First-principles data

A sheet of WMoS3Se was studied in revTPSS, where its calculated energy gap equals 1.68 eV.